Calculations on a neutral native Ba interstitial (Baᵢ) in Ba₂CaTaO₆ (C2/m, no. 12) (simulation box of 30 atoms) with TM yield an average DOS within approximately ±0.4 eV of the Fermi level of 0.548 states/eV per atom. Calculations on Cu₂BSe₃ (Cmc2₁, no. 36) with BEEF-vdW (remark: doubtful: it includes the strain energy of another functional's geometry) yield a ΔEf of -0.10 eV/atom. With OFR2, we obtain for Ag substituting for Au (7-fold site) in Au4Sn2Sb (P21/m) (1 in 16) (remark: doubtful: it includes the strain energy of another functional's geometry) an energy of substitution of 0.39 eV. Calculations on the FePt₂Au (11-20) surface (R-3m, no. 166) (8.3 Å thin film) with r2SCAN meta-GGA yield a net magnetization of 1.01 μ_B/atom. Calculations on a neutral S vacancy (site 6 of 7) in MgZn7S7Te (P1) (32-atom cell, from the pure elements) with DFT-LDA (remark: doubtful: it includes the strain energy of another functional's geometry) yield a formation energy E_f of 4.20 eV. With BEEF-vdW, we obtain for a Zn dopant on a Ru site (ZnRu) in Ca₂Ru₂O₇ (I4₁/amd, no. 141) (sublattice concentration 1/8) an average DOS within approximately ±0.4 eV of the Fermi level of 0.794 states/eV per atom. With HSE06 hybrid DFT, we obtain for As substituting for Se in Cu2PdGeSe4 (I-42m) (1 in 16) (remark: doubtful: the cells may differ in a second way, such as a distortion that only some of them made, so their differences needn't come from the stated change) an average DOS within approximately ±0.4 eV of the Fermi level of 0.239 states/eV per atom. With HSE06 hybrid DFT, we obtain for a Mn dopant on a Cu site (MnCu) in Ca₂YCu₂ (P4/mbm, no. 127) (sublattice concentration 1/12) (remark: doubtful) a net spin magnetic moment per cell of 4.388 Bohr magnetons. Calculations on Zr₆RuSi₂ (P-62m, no. 189) with BLYP yield a computed energy gap of 0.00 eV. With r2SCAN+SOC, we obtain for a neutral S interstitial in Ta2W2SSe7 (P3m1) (36-atom cell) an average DOS within approximately ±0.4 eV of the Fermi level of 0.350 states/eV per atom. With r2SCAN meta-GGA, we obtain for a Ca dopant on a Mg site (CaMg) (10-fold site) in Mg₅YPt (Cmcm, no. 63) (sublattice concentration 1/30) an energy of substitution of 0.13 eV. With r2SCAN+D3(BJ)+SOC, we obtain for a neutral Hg vacancy (VHg) (next to 1 Se and 3 Te) in Hg₂Zn₂SeTe₃ (P3m1, no. 156) (32-site supercell, all Δμ = 0 relative to the elemental phases) (remark: doubtful: it includes the strain energy of another functional's geometry) a formation energy E_f of 1.32 eV. Calculations on a neutral native Ag interstitial (Agᵢ) in Ag₃VS₃Se (R3m, no. 160) (simulation box of 32 atoms) with HSE06 hybrid DFT (remark: doubtful) yield a computed maximum gap around the Fermi energy of 1.370 eV. With DFT (PBEsol), we obtain for a (101) film of TiAg (about 14 Å thick, with copper in place of the outermost silver) an average distance from each atom to its closest neighbor of 2.722 angstrom, a thickness between the outermost atoms of 12.24 angstrom and a substituent–host NN distance in the slab of 2.599 angstrom. With r2SCAN meta-GGA, we obtain for MgZr₂Sn (I4/mmm, no. 139) a ΔEf of -0.37 eV/atom. With HSE06 hybrid DFT, we obtain for Sc substituting for In in Rb2KInF6 (I4/m) (1 in 4) a computed maximum gap around the Fermi energy of 7.713 eV and a computed HOMO-LUMO energy gap ΔEHL of 7.713 eV. Calculations on Mn substituting for Fe in FeB4O7 (Cmcm) (1 in 4) with DFT (PBEsol) yield an energy of substitution of -1.24 eV. With r2SCAN meta-GGA, we obtain for PtCdAg₃ (Cm, no. 8) a ΔEf of -0.11 eV/atom. With r2SCAN meta-GGA, we obtain for a neutral Se vacancy (VSe) (next to 3 Cr and 1 Zn) in Zn₂Cr₃GaSe₈ (R-3m, no. 166) (28-site supercell, all Δμ = 0 relative to the elemental phases) (remark: not the ground state) a formation energy E_f of 3.08 eV. Calculations on the Sc₆PtCu₅ (010) surface (Cmmm, no. 65) (13.6 Å thin film) with rMS-RPBEl (remark: doubtful: it includes the strain energy of another functional's geometry) yield a surface energy of 1.34 J/m2. Calculations on a Sb dopant on a Te site (SbTe) (next to 2 Pb and 4 Sn) in PbSn₃Te₄ (Cmmm, no. 65) (sublattice concentration 1/16) with MACE-MPA-0 (machine-learned potential) yield an energy of substitution of 0.84 eV. Calculations on the Hf₄IrAs (101) surface (P4/mcc, no. 124) (8.4 Å thin film) with HSE06 hybrid DFT yield an average DOS within approximately ±0.2 eV of the Fermi level of 0.609 states/eV per atom. Calculations on Nb₄NiCu₃ (Pmm2, no. 25) with BLYP yield an average DOS within approximately ±0.4 eV of the Fermi level of 0.737 states/eV per atom. With r2SCAN meta-GGA, we obtain for ZnGeWO6 (P-31c) an electron effective mass m* of 1.19 m₀.